{"formula": "In5PAs4", "sg": "R3m", "case": "(11-20) surface, 4.3 Å film", "xc": "r2SCAN meta-GGA", "electron affinity [eV]": 3.5}
{"formula": "LaGaSe3", "sg": "R3c", "xc": "DFT (PBE)", "computed bandgap [eV]": 1.8}
{"formula": "(11-20)-oriented PtAs surface", "sg": "P6_3/mmc", "case": "7.8-Å-thick slab", "xc": "DFT (PBEsol)", "electron work function [eV]": 4.4}
{"formula": "aluminum monoselenide", "sg": "C2/m", "case": "2D sheet, number of layers: 2", "xc": "HSE06@PBE", "computed min. direct gap [eV]": 3.102}
{"formula": "Ta2NbC3", "sg": "P-62m", "xc": "PW91", "remark": "doubtful: it includes the strain energy of another functional's geometry", "heat of formation [eV per atom]": -0.2}
{"formula": "TiGe3Si2N8", "sg": "Pm", "case": "C substituting for N (site 2 of 8), 1 in 24", "xc": "r2SCAN meta-GGA", "total magnetization of the cell [Bohr magnetons]": 1, "maximum site-projected spin moment [Bohr magnetons]": 0.375}
{"formula": "Ag3TaS2Te2", "sg": "Cmm2", "xc": "DFT (PBE)", "direction-averaged hole mass m_h (harmonic mean) [mₑ]": 0.540}
{"formula": "Ga4As3N", "sg": "P-43m", "case": "neutral Ga vacancy, 32-atom cell", "xc": "DFT (PBE)", "remark": "doubtful", "average DOS within approximately ±0.4 eV of the Fermi level [states/eV per atom]": 0.337}
{"formula": "(110)-oriented Fe2PtCo surface", "sg": "Pmmm", "case": "4.2-Å-thick slab", "xc": "DFT (PBEsol)", "average DOS within approximately ±0.2 eV of the Fermi level [states/eV per atom]": 0.933, "spin polarization near the Fermi level [%]": -55.36, "maximum site-projected spin moment [Bohr magnetons]": 2.940}
{"formula": "delafossite copper indium oxide", "sg": "R-3m", "case": "neutral interstitial oxygen, calculated in a cell of 28 atoms", "xc": "PBE+D4", "total magnetization of the cell [Bohr magnetons]": 2.074, "maximum site-projected spin moment [Bohr magnetons]": 0.458}
{"formula": "ordered Hf0.5Ti0.5IrSi2", "sg": "Pm", "case": "substitutional zinc on the silicon site (site 4 of 4), 25% Zn-doped, at a (001) biaxial strain of +2% (ordered structure's axes)", "xc": "DFT (PBEsol)", "length of lattice vector a [Å]": 4.782, "length of lattice vector b [Å]": 3.942, "c-axis length [Å]": 6.286, "avg. dopant–NN distance (9 neighbors) [Å]": 2.621, "relative change in volume per atom [%]": 0.477}
{"formula": "YTiSi", "sg": "P4/nmm", "xc": "LAK", "average DOS within approximately ±0.4 eV of the Fermi level [states/eV per atom]": 0.896}
{"formula": "ordered Ga0.5Al0.5N", "sg": "P3m1", "case": "neutral interstitial gallium, calculated in a cell of 48 atoms", "xc": "DFT (PBE)", "largest displacement of a host atom [Å]": 1.880}
{"formula": "Ag5HgSn2", "sg": "Pm", "case": "substitutional lead on the silver site (site 5 of 5), 10% Pb substitution", "xc": "DFT (PBEsol)", "average DOS within approximately ±0.4 eV of the Fermi level [states/eV per atom]": 0.335}
{"formula": "(001)-oriented HfMoSi surface", "sg": "Pnma", "case": "8.1-Å-thick slab", "xc": "DFT (PBE)", "average DOS within approximately ±0.2 eV of the Fermi level [states/eV per atom]": 0.638}
{"formula": "HfSnO4", "case": "(010)-oriented film, approximately 10 Å in thickness, {110}-oriented in the parent tetragonal frame, selenium in place of the outermost oxygen", "xc": "DFT (PBEsol)", "mean nearest-neighbour distance [Å]": 2.106, "vertical distance between the top and bottom atoms [Å]": 11.04, "first-neighbor distance from a substitutional site to the film's host atoms [Å]": 2.552}
{"formula": "(100)-oriented GeSi5 surface", "sg": "Imm2", "case": "3.9 Å film with H-terminated surfaces", "xc": "DFT (PBE)", "computed bandgap [eV]": 2.2}
{"formula": "tantalum carbosulfide", "case": "2D sheet", "xc": "r2SCAN meta-GGA", "electron work function [eV]": 5.6}
{"formula": "Y3AlN4", "sg": "R-3m", "case": "substitutional germanium on the nitrogen site (next to 6 Y), 1 in every 16 substituted", "xc": "r2SCAN meta-GGA", "substitution energy E_sub [eV]": 6.6}
{"formula": "Mg4Zn3O7", "sg": "C2/m", "xc": "HSE06@PBE", "computed bandgap [eV]": 4.1}
{"formula": "ordered HfSnS1.5Se2.5", "sg": "Pm", "case": "substitutional bismuth on the selenium site (site 2 of 5), 1 in every 10 substituted", "xc": "r2SCAN meta-GGA", "remark": "doubtful: it includes the strain energy of another functional's geometry", "substitution energy E_sub [eV]": 1.4}
{"formula": "PtPd3Ge2Si2", "sg": "Pm", "xc": "MACE-MPA-0 (machine-learned potential)", "Voigt–Reuss–Hill shear modulus [GPa]": 49.97, "E_VRH [GPa]": 133.0, "Poisson's ratio (Voigt–Reuss–Hill average)": 0.331}
{"formula": "Zr2Se3Te", "sg": "Cm", "case": "sheet, 2 layers", "xc": "r2SCAN meta-GGA", "electron work function [eV]": 5.1}
{"formula": "(111)-oriented L12 Cu3Au surface", "case": "11.0-Å-thick slab", "xc": "DFT (PBE)", "computed bandgap [eV]": 0.0, "observed": "bulk Cu3Au (Pm-3m): band gap 0 eV (a metal, no gap)"}
{"formula": "Ta2NbGe6", "sg": "C222", "case": "(001) surface, 20.4 Å film", "xc": "DFT (PBE)", "electron work function [eV]": 4.4}
{"formula": "MoSeTe", "sg": "P3m1", "xc": "rev-vdW-DF2", "volume [Å³/atom]": 23}
{"formula": "(11-20)-oriented ordered Zr0.5Ti0.5N surface", "sg": "R-3m", "case": "4.7-Å-thick slab", "xc": "r2SCAN meta-GGA", "electron work function [eV]": 2.9}
{"formula": "WMoS4", "sg": "Cm", "xc": "PBE+rVV10L", "remark": "doubtful: it includes the strain energy of another functional's geometry", "heat of formation [eV per atom]": -0.9}
{"formula": "ordered TiSnS2Te0.5Se1.5", "case": "2D sheet", "xc": "PW91", "remark": "doubtful", "electron work function [eV]": 5.9}
{"formula": "ordered Sn0.5Ge0.5", "sg": "R-3m", "xc": "DFT (PBE)", "length of lattice vector a [Å]": 4.392, "c-axis length [Å]": 21.83, "volumetric mass density [g/cc]": 5.229, "mean nearest-neighbour distance [Å]": 2.662, "d_min (non-H atoms only) [Å]": 2.634}
{"formula": "AlInN2", "sg": "P-4m2", "xc": "PET-OMat-S (machine-learned potential)", "bulk modulus [GPa]": 152}
{"formula": "(100)-oriented monoclinic cobalt monogermanide surface", "sg": "C2/m", "case": "11.3-Å-thick slab", "xc": "r2SCAN meta-GGA", "average DOS within approximately ±0.2 eV of the Fermi level [states/eV per atom]": 0.602}